Within r2SCAN+rVV10, the band of the symmetric C-H stretch of CH3 bonded to C (one mode per cell) at the reacting site after the step O-H* + Hf(MeCp)2Me(OMe) → O-Hf(MeCp)Me(OMe)* + MeCpH on OH-terminated α-cristobalite SiO$_{2}$(101) with 4.9 single Si-OH groups per nm² (slab model with a cell area of 1.6 nm²) (remark: not checked against measurements; the product may have lower forms) is found to have an infrared intensity (per cell, field normal to the surface) of 18 km/mol.